Calculations on tetragonal Sn₂AuPtBa in P4/nmm, tetragonal with r²SCAN yield a Vzz at the Au nucleus of -1.93 ×10²¹ V/m², a η of the EFG at Au of 0.00, a size of the Au NMR quadrupolar coupling CQ of 25.6 MHz and a max. NQR freq. (Au) of 12.8 MHz.